First-principles data

formula & symmetry & case & functional & remark & result \\
\hline
(110)-oriented CoTi4Zr surface & P4/mmm, no. 123 & 8.3 Å thick layer & DFT-r2SCAN & doubtful & workfunction 4.04 eV \\
(010)-oriented RbFr4Br5 surface & Immm, no. 71 & 3.6 Å thick layer & PET-MAD-S 1.6 (machine-learned potential) & - & surface energy per unit area 0.11 J/m² \\
Cu5Pd7 & - & film with its surfaces parallel to the (100) planes, film thickness ca. 7 Å, Miller–Bravais indices {10-10} in the hexagonal parent, Ni substitution at the outermost Cu positions & DFT-r2SCAN & - & calculated bandgap 0.00 eV \\
Cu5Pt2Ge & Pbam, no. 55 & neutral Cu on the Ge site, relative to the pure elements, supercell of 32 atoms & DFT-PBEsol & - & defect formation enthalpy ΔH_f 0.04 eV \\
Cu4AgCo2 & R3m, no. 160 & Fe atom occupying a Co lattice site (site 1 of 2), 25% Fe substitution & DFT-PBEsol & - & DOS within ~0.4 eV of E_F 0.704 states/eV per atom; DOS spin polarization near E_F -52.15 %; M_tot per cell 7.344 Bohr magnetons; highest spin moment of any atom 2.525 Bohr magnetons \\
(100)-oriented Zn4CdSSe4 surface & I-4m2, no. 119 & 4.0 Å thick layer & DFT-HSE06 & - & nearest-neighbor distance averaged over all atoms 2.369 angstrom; slab thickness between the outermost nuclei 2.916 angstrom; shortest nearest-neighbor distance 2.249 angstrom \\
(110)-oriented PtCo4Ir3 surface & P4mm, no. 99 & 3.7 Å thick layer & DFT-r2SCAN & - & surface energy per unit area 2.50 J/m² \\
AlGe2Sb & I-42d, no. 122 & - & DFT-PBEsol & - & ΔE_f 0.07 eV/atom \\
(110)-oriented Zn2PdCo surface & P4/mmm, no. 123 & 6.2 Å thick layer & PBEsol+DMFT & - & maximum dynamically screened moment of a d shell in the paramagnetic state 0.945 Bohr magnetons; largest instantaneous d-shell magnetic moment 1.494 Bohr magnetons; quasiparticle mass renormalization 2.838 \\
Sr5Ge2Si & I4/mcm, no. 140 & neutral N at an interstitial site, relative to the pure elements, supercell of 32 atoms & optB88-vdW & doubtful: it includes the strain energy of another functional's geometry & defect formation enthalpy ΔH_f -1.37 eV \\
GaRh2YSi & P4/nmm, no. 129 & - & BEEF-vdW & - & calculated bandgap 0.00 eV \\
MoCs2OCl5 & I4mm, no. 107 & F atom occupying an O lattice site, 1/4 substitution & DFT-PBEsol & - & M_tot per cell 5 Bohr magnetons; highest spin moment of any atom 1.099 Bohr magnetons \\